- HfVSe4 in C2/m, monoclinic: PBE+D3(BJ) net moment 0.2 μB per atom
- TiHf2NbO8 in Pmmm: DFT (PBEsol) net moment 0.0 μB per atom
- Heusler Co2FeGe(110) surface in Fm-3m, cubic, 8.0 Å film: DFT-LDA net moment 1.2 μB per atom
- Fe2Ni(100) surface in C2/m, monoclinic, 12.3 Å film: r2SCAN meta-GGA net moment 2.1 μB per atom
- Fe3Al (triiron aluminide) in Fm-3m, cubic: DFT (PBEsol) net moment 1.4 μB per atom [expt.: saturation moment per atom 1.3 μB]
- MnGa, film, in (101) orientation,, about 9 Å thick ({111} on the underlying cubic axes), with Hg for the outermost Ga: DFT (PBEsol) net moment 1.6 μB per atom
- RuNbO4 in Cmmm, orthorhombic: optB88-vdW net moment 0.0 μB per atom
- SbVSe4 in P2/m: DFT (PBE) net moment 0.1 μB per atom
- FeCo4(110) surface in I4/mmm, tetragonal, 3.5 Å film: DFT (PBE) net moment 2.0 μB per atom
- VFeBr6 in R3, rhombohedral: rev-vdW-DF2 (remark: not the ground state) net moment 0.8 μB per atom
- LiCo3Fe3Si2Ge2 in R3m, rhombohedral: DFT (PBE) net moment 0.5 μB per atom
- Nb2Cr2CN(010) surface in P21/m, monoclinic, 7.6 Å film: DFT (PBEsol) (remark: doubtful) net moment 0.2 μB per atom
- L10 CoPt(110) surface, 9.4 Å film: DFT (PBEsol) net moment 1.2 μB per atom
- Co (cobalt), film, in (0001) orientation,, about 14 Å thick: vdW-DF-C09 net moment 1.6 μB per atom
- MnBi, (10-10) film, about 11 Å thick: DFT (PBE) net moment 1.8 μB per atom
- BaCo2As2 in I4/mmm, (101) surface, 7.4 Å film: r2SCAN meta-GGA (remark: doubtful) net moment 0.1 μB per atom
- Fe3Co2 in Fmmm, orthorhombic: DFT (PBEsol) net moment 2.1 μB per atom
- B31 manganese phosphide: DFT (PBE) net moment 0.7 μB per atom [expt.: saturation moment per atom 0.6 μB (low-temperature saturation value)]
- MnOF in Pnma, orthorhombic, 2D form, 2 layers: DFT-LDA net moment 1.3 μB per atom
- TaNi2, film, in (110) orientation,, about 11 Å thick, with Fe for the outermost Ni: DFT (PBE) net moment 0.4 μB per atom
- hcp Ni in P63/mmc, (10-10) surface, 6.4 Å film: vdW-DF-cx net moment 0.7 μB per atom
- Fe3Ni2(110) surface in C2/m, monoclinic, 11.2 Å film: DFT (PBEsol) net moment 1.8 μB per atom
- SnGeCr2Te6, 2D form: DFT (PBEsol) net moment 0.6 μB per atom
- RuCoPt3Al5 in Amm2, orthorhombic: DFT (PBE) net moment 0.1 μB per atom
- ScVSn2 in Pmn21, orthorhombic: r2SCAN meta-GGA net moment 0.4 μB per atom
- bcc iron(110) surface, 10.0 Å film: DFT (PBE) (remark: doubtful) net moment 2.5 μB per atom
- NbMnGe(10-10) surface in P-62m, hexagonal, 5.5 Å film: DFT (PBE) net moment 0.5 μB per atom
- Eu4SeS3 in Pm-3m: DFT (PBEsol) net moment 3.5 μB per atom
- RuCoPtNi(110) surface in P4mm, tetragonal, 3.7 Å film: r2SCAN meta-GGA (remark: doubtful) net moment 1.1 μB per atom
- CoCu2, (0001) film, about 13 Å thick ({111} on the underlying cubic axes), with Mg for the outermost Cu: DFT (PBE) net moment 0.5 μB per atom
- α-molybdenum trichloride, 2D form, 2 layers: DFT (PBEsol) net moment 0.2 μB per atom
- MnBiInTe4 in R3m, rhombohedral, 2D form, 1 layer: DFT-LDA net moment 0.7 μB per atom